Computed values

Compound; Case; Theory; Result
CuAlTe2; 2D slab, in-plane uniaxial ε = +6%, ⊥ shortest lattice translation, other dimensions kept constant; PBEsol; "mean NN distance 2.646 Å; geometric thickness (center to center of the outermost atoms) 3.337 Å; shortest Al nearest-neighbour distance 2.646 Å; maximum first-shell Al–neighbour separation r_max 2.948 Å"
Hf2SSe2Te; 2D slab, -1.6% in-plane biaxial strain; MACE-MPA-0 (machine-learned potential); "total energy per atom referenced to zero strain 4.512 meV atom⁻¹; average in-plane stress (tensile positive) -1.112 N/m"